First-principles data

La$_{4}$NiPdN$_{4}$ [Cmmm], ε$_{biax}$ = +3.6% in the (001) plane by PET-OMat-S (machine-learned potential) => energy relative to the unstrained structure 27.58 meV atom⁻¹, avg. in-plane stress (+ = tension) 6.625 GPa